DFT results

According to optB88-vdW//rev-vdW-DF2, the reaction Zr(CH3)2Cp2* + H* → Zr(CH3)Cp2* + CH4* on Al-terminated D023-ZrAl3(110) (remark: this method puts whole depositions too far uphill) has an energy of reaction with all species adsorbed separately of -0.88 eV.

According to RPBE//rev-vdW-DF2, the reaction AlH(CH3)2* → Al(CH3)2* + H* on Al/Ni-terminated NiAl(110) precovered with 1.2 iPr-amd per nm² (1.64 nm² cell, iPr-amd: N,N'-diisopropylacetamidinate) (remark: this method puts whole depositions too far uphill) has an energy of reaction with all species adsorbed separately of -0.12 eV.